Calculated properties

DFT (PBEsol) predicts that Sc2SnTe (I-42d) has a ΔEf of -0.33 eV/atom.